DFT results

* tetragonal La₄SnPb₃O₄ (I4mm, #107): SevenNet-0 (machine-learned potential) volume 24.9 Å³ per atom
* tetragonal ordered In₀.₆Ga₀.₄P (I4̄m2, #119): hybrid DFT (HSE06) volume 23.4 Å³ per atom
* Ti2TaNbCo12 (P4/mmm), neutral Co vacancy (next to 8 Co, 2 Ta and 2 Ti), 32-atom cell, from the pure elements: DFT (r2SCAN) (remark: doubtful: the cells may be in different spin or electronic states, so their differences needn't come from the stated change) formation energy 0.27 eV
* hexagonal ZnPbTi₄N₂ (P6̄m2, #187), neutral N monovacancy (V_N), 32-site supercell, all Δμ = 0 relative to the elemental phases: rVV10 formation energy 4.26 eV
* Ti3MoSi4 (Cmc21): TASK density of states within about 0.4 eV of the Fermi level 0.526 states/eV per atom
* monoclinic TiNbAl₆(0 1 0) surface (C2/m, #12), 3.8 Å thick: DFT-PBEsol work function 4.26 eV
* orthorhombic Ba₂Ir₃AgSn₄ (C222, #21), Bi substituting for Sn (Bi_Sn) (site 1 of 3), on 1 of 12 sublattice sites: hybrid DFT (HSE06) density of states within about 0.4 eV of the Fermi level 0.541 states/eV per atom
* rhombohedral strontium nickelate (SrNiO₃) (R3̄m, #166): PBEsol+DMFT largest lasting moment of a d shell in the paramagnet 0.091 μB, largest instantaneous moment of a d shell 1.209 μB, mass enhancement of the quasiparticles 1.082
* lakargiite (calcium zirconium oxide), (0 0 1) slab, 8.3 Å thick: HSE03 calculated smallest direct gap 5.052 eV
* Mg2ScSn3 (Cmmm), (100) surface, 4.5 Å film: hybrid DFT (HSE06) calculated band gap 0.00 eV
* AlNbO4 (C2/c), (010) surface, 15.1 Å film: DFT (r2SCAN) electron affinity 4.18 eV
* La2AgAu3Sn4 (P-4m2), neutral Ag-on-Sn antisite (site 2 of 3), 30-atom cell, from the pure elements: r²SCAN+SOC (remark: doubtful: it includes the strain energy of another functional's geometry) formation energy 0.13 eV
* Ru2Pt3 (R-3m), (10-11) surface, 7.0 Å film: hybrid DFT (HSE06) (remark: doubtful: it includes the strain energy of another functional's geometry) surface energy 2.43 J/m²
* Ti2NbMn3 (P4/mmm): vdW-DF density of states within about 0.4 eV of the Fermi level 0.890 states/eV per atom, spin polarisation near the Fermi level -35.32 %, largest spin moment on one atom 1.595 μB
* cubic PdAgZnIn(1 1 0) surface (F4̄3m, #216), 9.0 Å thick: DFT-PBEsol work function 4.61 eV
* tetragonal ordered BaIn₀.₅Ga₃.₅ (P4̄m2, #115), neutral O interstitial defect (Oᵢ), 30-site supercell, all Δμ = 0 relative to the elemental phases: BLYP (remark: doubtful: it includes the strain energy of another functional's geometry) formation energy -2.52 eV
* rhombohedral Ca₂SCl₂ (R3̄m, #166): rVV10 shear modulus (Hill average) 14.94 GPa, Young's modulus (Hill average) 37.90 GPa, elastic constant C11 70.09 GPa, elastic constant C12 18.93 GPa, elastic constant C13 13.97 GPa, elastic constant C33 31.26 GPa
* Nb₅Ga₃, (101) slab, thickness ≈ 11 Å, W substituted for the outermost Nb: HISS density of states within about 0.2 eV of the Fermi level 0.531 states/eV per atom
* cubic V₆GeSb (Pm3̄, #200), P substituting for Sb (P_Sb), on 1 of 4 sublattice sites: DFT (r2SCAN) substitution energy -1.83 eV
* SiGe (C2), neutral Ge vacancy (site 3 of 3), 30-atom cell: AM05 calculated gap between filled and empty levels 0.000 eV
* tetragonal MgLaInSiO₆ (I4̄, #82): DFT (LDA) volume 10.2 Å³ per atom
* Sr2TiO3F2 (P4/nmm), (100) surface, 7.5 Å film: DFT (r2SCAN) calculated smallest direct gap 3.896 eV
* NbCuSe2 (P63mc), neutral H interstitial, 32-atom cell, from the pure elements: MS1 (remark: doubtful: it includes the strain energy of another functional's geometry) formation energy 0.74 eV
* Pt2Ni12Si7 (P-6): r²SCAN+rVV10+SOC density of states within about 0.4 eV of the Fermi level 0.413 states/eV per atom
* orthorhombic CaCu₂O₄ (Pmna, #53), Cd substituting for Cu (Cd_Cu), on 1 of 8 sublattice sites: PET-OMat-S (machine-learned potential) substitution energy 0.70 eV
* Au2Ag3Zn6 (C2/m), (100) surface, 12.5 Å film: GAM (remark: doubtful) work function 4.16 eV
* hexagonal ScCuIn(112̄0) surface (P6₃/mmc, #194), 9.0 Å thick: BEEF-vdW (remark: doubtful: it includes the strain energy of another functional's geometry) surface energy 1.21 J/m²
* Ca2Mg10AlIn2Ga (C2): rMS-RPBEl formation energy -0.14 eV per atom
* K5CuSb2 (R-3m), Zn substituting for Cu, 1 in 4: hybrid DFT (HSE06) calculated widest gap near the Fermi level 1.150 eV, calculated gap between filled and empty levels 0.000 eV
* Ag2CdGeTe3S (P1): DFT (r2SCAN) hole mass (harmonic mean over directions) 0.189 m_e, energy of mixing from Ag2CdGeTe4 and Ag2CdGeS4 in the I-4 structure 17.03 meV/atom
* monoclinic SrScAgTe₃(0 0 1) surface (P2₁/m, #11), 9.5 Å thick: AM05 (remark: doubtful: it includes the strain energy of another functional's geometry) surface energy 0.30 J/m²
* LiScSi2O6 (C2/c): MACE-MPA-0 (machine-learned potential) formation energy -3.08 eV per atom